DFT results

## ordered Pb₄SnSe₃Te₁.₅S₀.₅ (space group Pm)
r2SCAN results
remark: doubtful: it includes the strain energy of another functional's geometry
energy of mixing from Pb4SnSe3Te2 and Pb4SnSe3S2 in the R3m structure: 7.047 meV/atom